| Crystal | Case | Theory | Remark | Zn 2p3/2 CLS relative to the substrate component [eV] |
|---|---|---|---|---|
| (0001) face of wurtzite-structure ZnO after hydroxylation, carrying 5.6 OH bridges per nm² | surface Zn atom (bonded to 4 O; 1.2 Å below the adsorbate-free surface's top heavy atom; one of 4 alike) beside reacted Si2Cl6 (split into Cl5Si2 (on O) and Cl (on Zn)), surface coverage 0.92 nm⁻² | PBEsol ΔSCF on r²SCAN+rVV10 geometries | its lab check passed, but had no case like this; the slab has an unscreened polarization field; the slab's own field lowers the top's lines by roughly 0.2 eV against the substrate's; other products may be lower | 0.32 |